CaMg2P2O8 in P-3, trigonal / r2SCAN+D4 / computed bandgap 5.71 eV